## Ge<sub>7</sub>SiC<sub>4</sub> (P3m1)
DFT-r2SCAN results
formation energy: 0.58 eV/atom

## MoLi<sub>3</sub>O<sub>3</sub>Br<sub>3</sub> (R3)
WC results
remark: doubtful: it includes the strain energy of another functional's geometry
formation energy: -1.65 eV/atom